Simulation summary

At the one-shot HSE06 on r2SCAN+rVV10 orbitals and geometries level, an unsupported 8-cation-layer (101) slab cleaved from ferroelectric o-Hf0.5Zr0.5O2 (Pca21) (polar c axis, layer-by-layer Hf/Zr ordering, coverage of 3 H2O on each face with 1 H⁺ relocated from the positive to the negative face, both per 37 Å²) (remark: not checked against measurements) shows a γ_surf (mean of both faces, relative to the crystal and free H2O at 0 K) of -0.03 J/m2.